Calculated properties

Formula & Symmetry & Case & Theory & Remark & E_f [eV] \\
\hline
CdHgZn2Te4 & Pmm2 & neutral Zn-on-Cd antisite, 32-atom cell, from the pure elements & r2SCAN+SOC & doubtful: it includes the strain energy of another functional's geometry & 0.03 \\
Sc4Zn3Al & R-3m, rhombohedral & neutral Vac_{Sc} (14-fold site), 32-atom cell, from the pure elements & r2SCAN & - & 2.36 \\
Zn3Al2O6 & R3m, rhombohedral & neutral Al_{i}, 44-atom cell, from the pure elements & MACE-MPA-0 (machine-learned potential) & - & 2.89 \\
Mo3ReS4Se4 & Imm2, orthorhombic & neutral Vac_{Mo} (next to 3 S and 3 Se), 24-atom cell, from the pure elements & rVV10 & - & 4.68 \\
ordered Mg0.4Hg0.4Zn0.2S & Cm, monoclinic & neutral Vac_{S} (next to 1 Hg, 1 Mg and 2 Zn), 30-atom cell, from the pure elements & MACE-MPA-0 (machine-learned potential) & - & 2.22 \\
ScIn2GaO6 & Cm, monoclinic & neutral O_{i}, 30-atom cell, from the pure elements & LAK & doubtful: it includes the strain energy of another functional's geometry & 1.29 \\
BaPt2Zn2 & I4/mmm & neutral Ba vacancy, 25-atom cell, from the pure elements & PET-OMAD-S (machine-learned potential) & - & 3.61 \\
lead metastannate (PbSnO3) & C2/c, monoclinic & neutral Pb_{Sn} (site 1 of 2), 40-atom cell, from the pure elements & GAM & doubtful: it includes the strain energy of another functional's geometry & 3.02 \\
NbCr2Pd9 & P4/mmm, tetragonal & neutral Pd_{Nb}, 48-atom cell, from the pure elements & r2SCAN+rVV10 & doubtful: it includes the strain energy of another functional's geometry & 1.87 \\
SrGa2Se2Te2 & Cccm, orthorhombic & neutral Sr_{Te}, 28-atom cell, from the pure elements & r2SCAN & doubtful: it includes the strain energy of another functional's geometry & 1.01 \\
La3Y3ScSe8 & R-3m, rhombohedral & neutral Sc_{La}, 30-atom cell, from the pure elements & r2SCAN & - & 1.24 \\
KRuTeO6 & P312, trigonal & neutral Vac_{O}, 27-atom cell, from the pure elements & PBEsol & not the ground state; doubtful: the cell isn't fully relaxed & 1.77 \\
Y10Sn3As3 & P-62m, hexagonal & neutral Sn_{As}, 32-atom cell, from the pure elements & r2SCAN+D3(BJ) & - & 0.90 \\
La3N2S & P-3m1, trigonal & neutral Vac_{N}, 24-atom cell, from the pure elements & LDA & doubtful: it includes the strain energy of another functional's geometry & 3.82 \\
CaMg2Cu4 & I4/mmm & neutral Cu vacancy, 28-atom cell, from the pure elements & PBEsol & - & 0.60 \\
Al3As2Sb & Pm, monoclinic & neutral Vac_{As} (site 1 of 4), 48-atom cell, from the pure elements & PET-OMat-S (machine-learned potential) & - & 3.43 \\